Simulation summary

According to rSCAN, a neutral Mg-on-Sb antisite in Mg6GaSb (Pmm2) (32-atom cell) has a N(E) within ~0.4 eV of EF of 0.418 states/eV per atom. At the r²SCAN level, Ba2Ti2S5O (I4/mmm) shows a N(E) within ~0.4 eV of EF of 0.204 states/eV per atom. According to PBE+D3(BJ), Al_{Sn} (site 4 of 4) in Sn4S5Te3 (Cm, no. 8) (25% Al doping) has a N(E) within ~0.4 eV of EF of 0.294 states/eV per atom. At the WC level, Co substituting for Au in Au (Fm-3m) (12.5% Co) shows a N(E) within ~0.4 eV of EF of 0.678 states/eV per atom, a spin polarization P close to the Fermi level of -51.33 %, a total magnetic moment per cell of 1.7 μB and a maximum site-projected spin moment of 1.810 μB.